With r2SCAN+rVV10, we obtain for Mg2InNbN4 (magnesium indium niobium nitride) [I-42m, #121] a G-modulus of 60 GPa and a modulus of elasticity in tension of 156 GPa.

Calculations on intermetallic TaRu4Al3 [P4/mmm, #123] with DFT-r2SCAN yield a G-modulus of 126 GPa and a modulus of elasticity in tension of 320 GPa.

With DFT-r2SCAN, we obtain for TiNb4S4 (titanium niobium sulfide) [C2/m, #12] a G-modulus of 74 GPa and a modulus of elasticity in tension of 186 GPa.

With DFT-r2SCAN, we obtain for Ta2FeNiGe2 (tantalum iron nickel germanide) [I-42d, #122] a G-modulus of 108 GPa and a modulus of elasticity in tension of 274 GPa.

With DFT-r2SCAN, we obtain for WMo2Se6 (tungsten molybdenum selenide) [Cmcm, #63] a G-modulus of 26 GPa and a modulus of elasticity in tension of 63 GPa.

With r2SCAN+rVV10, we obtain for La2SiO4Se [Pbcm] a G-modulus of 51 GPa and a modulus of elasticity in tension of 134 GPa.

With r2SCAN+rVV10, we obtain for Zn2InAl3Se8 (zinc indium aluminum selenide) [P-4, #81] a G-modulus of 26 GPa and a modulus of elasticity in tension of 64 GPa.

With DFT-r2SCAN, we obtain for Heusler MgNi2Sn a G-modulus of 55 GPa and a modulus of elasticity in tension of 144 GPa.

With DFT-r2SCAN, we obtain for La3ScO6 (lanthanum scandium oxide) [R-3, #148] a G-modulus of 45 GPa and a modulus of elasticity in tension of 121 GPa.

With DFT-r2SCAN, we obtain for intermetallic Pd7PtIn2Al2 [Pm, #6] a G-modulus of 44 GPa and a modulus of elasticity in tension of 121 GPa.

With DFT-r2SCAN, we obtain for NiPt2Cu [P4/mmm] a G-modulus of 80 GPa and a modulus of elasticity in tension of 214 GPa.

Calculations on Pt2CuB2 (platinum copper boride) [P-3m1, #164] with DFT-r2SCAN yield a G-modulus of 46 GPa and a modulus of elasticity in tension of 125 GPa.